Crystal & Space group & System & Method & Remark & Result \\
\hline
gaseous bis(acetylacetonato)palladium (Pd(acac)2) & - & C atom (bonded to O and 2 C; one of 4 alike), isolated molecule & RPBE ΔSCF on r2SCAN+rVV10 geometries & its lab check passed, but lacked some of these elements & EB(C 1s) (E_vac = 0, calibrated to one experimental line) 291.77 eV; ΔEB(C 1s) relative to C bound to 4 H in CH4(g) 0.93 eV \\
the reaction Ta(NH)Cl2* → TaCl2* + NH* on N-terminated ε-TaN(10-11) & - & - & r2SCAN+rVV10//rev-vdW-DF2 & the same calculation in rev-vdW-DF2 missed its lab check; the saddle has no imaginary mode on a rigid slab; the barrier may be far too high, as the path may not begin at the reactant's lowest pose & activation energy (Ea) relative to the adsorbed reactant state 1.03 eV \\
Ti2CN & I41/amd & Si migration by the vacancy mechanism, an ordered alloy, on Ti's site, paired with a vacancy of Ti & r²SCAN & - & Bader atomic charge of silicon in the transition-state configuration 2.68 e; transition-state silicon magnetic moment 0.0 μ_B; relaxation volume at the saddle point 3.6 Å^3; minimum Si-C distance at the transition state 1.84 Å; minimum Si-N distance at the transition state 1.91 Å \\
rutile (TiO2)_16 cell with Ga occupying 3 of the Ti sites and 1 of the interstitial sites & - & energetically most favorable arrangement found, stress-free (P1), referred to the ideal rutile cell with a ≤ b & GGA-PBEsol & not checked against measurements; the rutile cell can't hold a distortion that may lower it; undoped rutile TiO2 comes out much too soft; includes local shifts around the defects & mean polar off-centring of titanium along the a axis 0.012 Å; b component of the average Ti polar displacement 0.006 Å; average c-axis polar displacement of titanium atoms 0.018 Å; point-charge polarization with formal ionic charges 3.4 μC cm⁻² \\
free-standing 2H-MoS2 monolayer with Y at the S site & - & - & r2SCAN+rVV10 & a lower bound, as the guest's own compounds aren't counted; not checked against measurements & neutral defect formation energy under Mo-rich conditions, with μ_Y referenced to hcp Y -0.15 eV; neutral defect formation energy under S-rich conditions, with μ_Y referenced to hcp Y 1.23 eV \\
amorphous form of AlOF & - & reaction Al* + 3 F* + 2 H2(g) → Al vacancy + AlH2F(g) + 2 HF(g) at a top Al atom (originally bonded to 4 F and 2 O), reconstructed surface, 1.39 nm² cell & RPBE//r2SCAN+rVV10 & r2SCAN+rVV10 missed its lab check on which materials etch; one site of one small amorphous model & overall ΔE per removed atom 6.13 eV \\
rock salt AlN with Er on 41.7% of the cation sites & - & stress-free, one quasi-random Al28Er20N48 cell & HSE06 on r2SCAN+rVV10 geometries & this method missed its lab check; 4f levels left out & calculated electronic band gap (counting any defect levels) 2.46 eV \\
Hf-doped anatase TiO2 (5 Hf replacing Ti per 8 f.u.) & - & P2, one SQS, σij = 0, ideal anatase frame with a ≤ b & LDA & the same calculation in PBEsol on the r2SCAN+rVV10 structure missed its lab check & high-frequency dielectric constant along a 5.10; ε^∞_bb 5.10; high-frequency dielectric constant along c 4.77 \\
diamond (carbon) & - & substitutional Pt atom (Pt_C), defect charge -1, spin moment 3 μB, concentration 1·10²⁰ cm⁻³, neglecting scattering by free electrons and holes & PBEsol (partly with r2SCAN force constants) + T-matrix and Boltzmann transport & the same calculation in r2SCAN missed its lab check on dopants that give free carriers; leaves out scattering by the defect's spin or reorientation; from a small supercell, whose images affect the defect strongly & mean defect-induced phonon scattering rate at 4 THz 270 ns⁻¹; mean defect-induced phonon scattering rate at 6 THz 110 ns⁻¹; mean defect-induced phonon scattering rate at 8 THz 44 ns⁻¹; mean defect-induced phonon scattering rate at 12 THz 48 ns⁻¹; mean defect-induced phonon scattering rate at 16 THz 120 ns⁻¹; mean defect-induced phonon scattering rate at 24 THz 120 ns⁻¹ \\
aqueous-phase hydrolysis of the Ti-O linkage by H3O⁺ in the Ti(OH)2F-OTi(OH)3 cluster representing TiO2 & - & hydrolytic pathway, 1 M etchant, 3 added explicit waters & r2SCAN-D4/SMD//B3LYP-D4 & this method missed its lab check; the change with temperature is unreliable; the metal has fewer neighbors than in many solids, so may react far more easily than its film; the metal may hold too few waters; ωB97M-V's barriers on metals are below measured ones; forms with a further bridge, which can be much lower, were left out & log10 of the Eyring rate constant per bond (s⁻¹) at 80 °C and 1 M etchant 6.7; log10 of the Eyring rate constant per bond (s⁻¹) at 160 °C and 1 M etchant 5.8 \\
trigonal LN & - & substitutional B on the O site (B_O), at the chemical-potential limit giving the lowest formation energy, Δμ(B) = -1.21 eV, Δμ(O) = -3.56 eV (elemental references) & r2SCAN with HSE06 band edges & not checked against measurements & ΔEf(q = +4) with the Fermi energy at the VBM -11.12 eV; ΔEf(q = +3) with the Fermi energy at the VBM -7.91 eV; ΔEf(q = -1) with the Fermi energy at the VBM 9.10 eV; ΔEf(q = -2) with the Fermi energy at the VBM 13.82 eV; ΔEf(q = -3) with the Fermi energy at the VBM 18.10 eV \\
a (110) superlattice of perovskite SrTiO3 and BaTiO3 & - & 3 and 1 cation planes in turn, stress-free, space group Pm, pseudocubic axes a ≤ b & LDA & not checked against measurements & unit cell parameter a 3.879 Å; b 3.879 Å; length of lattice vector c 3.875 Å; volume per formula unit 58.32 Å^3; avg. ∠M–X–M (X = anion linking MX₆ octahedra) 175.6 deg; maximum lattice angle deviation from 90° 0.1 deg \\
α-quartz SiO2(0001) with 9.7 geminal silanols per nm² & - & etch step (*O)2SiF2 + CF2(g) → (*O)SiF2-CF2-*O (CF2 inserting into the Si-O back bond), 1.44 nm² cell & HSE06-D3(BJ)//r2SCAN+rVV10 with a CCSD(T) cluster correction & not checked against measurements & ΔE_ads prior to reaction (< 0 when bound) -0.44 eV; reaction energy from separated reactants to product 0.04 eV \\
NO* on Co/Si-terminated CoSi2(110) & - & cell cross-section 1.21 nm^2 & optB88-vdW//rev-vdW-DF2 & not checked against measurements & mean energy of adsorption per adsorbed species at 0.8 nm⁻² (more negative = stronger binding, zero = unbound) -2.15 eV; mean energy of adsorption per adsorbed species at 3.3 nm⁻² (more negative = stronger binding, zero = unbound) -2.15 eV; mean energy of adsorption per adsorbed species at 4.9 nm⁻² (more negative = stronger binding, zero = unbound) -2.11 eV; mean energy of adsorption per adsorbed species at 6.6 nm⁻² (more negative = stronger binding, zero = unbound) -2.12 eV; mean energy of adsorption per adsorbed species at 8.2 nm⁻² (more negative = stronger binding, zero = unbound) -2.10 eV; mean energy of adsorption per adsorbed species at 9.9 nm⁻² (more negative = stronger binding, zero = unbound) -2.07 eV \\
Si on Mo's site in free-standing monolayer 2H-MoTe2 & - & - & rev-vdW-DF2 & its spin or shape changed in this method; such values missed their lab check & (+2/+1) charge transition level above the VBM -0.53 eV; (+2/+1) charge transition level below the CBM 1.63 eV; (+2/+1) charge transition level relative to the vacuum level -5.61 eV; (+1/0) charge transition level above the VBM -0.06 eV; (+1/0) charge transition level below the CBM 1.17 eV; (+1/0) charge transition level relative to the vacuum level -5.14 eV \\
Ca2ZrO4 (Ruddlesden-Popper) & - & Pbca (No. 61), (001) film strained biaxially by -2% & r2SCAN+rVV10 & not checked against measurements & total-energy difference (strained minus stress-free cell) 66.7 meV per formula unit; average in-plane stress σ_avg (> 0 for tension) -4.5 GPa \\